Calculated properties

When SiSn (I-4m2, #119) is calculated with r2SCAN+rVV10, the density of states within about 0.2 eV of the Fermi energy is 0.374 states/eV per atom and the mean Fermi velocity ⟨vF⟩ is 12.97 10⁵ m/s.